Computed values

When NiNbB3 [Cmcm] is calculated with r²SCAN, the bulk modulus is 281 GPa.
When In2CaP2 [R-3m] is calculated with HSE06 with spin–orbit coupling, the undoped conductivity over relaxation time (900 K) is 0.0072 ×10¹⁸ per Ω m s.
We ran r2SCAN+rVV10 with HSE06 band edges on the La2O2S(0001) [P-3m1]/PbTe(111) [Fm-3m] heterojunction (remark: this method missed its lab check) and found that its conduction offset (film less substrate) is 2.06 eV.
When Pd4Pt2Cu3 [C2/m] is calculated with r²SCAN, the field gradient Vzz (Pt) is -4.20 ×10²¹ V/m² and the field gradient's asymmetry (Pt) is 0.65.
We ran r²SCAN on Ga2PtRh2 [P-3m1] and found that its field gradient Vzz (Pt) is 0.55 ×10²¹ V/m² and its field gradient's asymmetry (Pt) is 0.00.
We ran r²SCAN on Ce2NHCl2 [Ibam] and found that its magnetisation is 0.20 T.
When the 197Au Mössbauer spectrum of Zn9Au2La3 [Immm] is calculated with r²SCAN, the quadrupole splitting (Au) is 2.05 mm/s, the field gradient Vzz (Au) is 17.6 ×10²¹ V/m² and the field gradient's asymmetry (Au) is 0.79.
When S on O's site in HfNb3O6 [R-3] (site 18f at 0.02 0.2 0.67, in the growth that favours it most) is calculated with r2SCAN with HSE06 band edges (remark: further charges may be stable), the formation energy with Fermi level at valence band top (charge 0) is 1.25 eV.